DFT results

## zinc-blende GaAs (F-43m), P on Ga's site, charge +1, spin 1/2, about C3v symmetry, nucleus: As with 1 P at 2.42 Å and 3 Ga at 2.50 Å, 3.96 Å from the atom with the most spin
r2SCAN on HSE06 geometries results
remark: rough, as it's sensitive to the k-mesh; the isotropic part lacks core polarization; in a test radical the isotropic part was over 25% off the all-electron value
A_iso(⁷⁵As): 54.3 MHz
b(⁷⁵As) (anisotropic hf term, A∥ = a + 2b): 26.3 MHz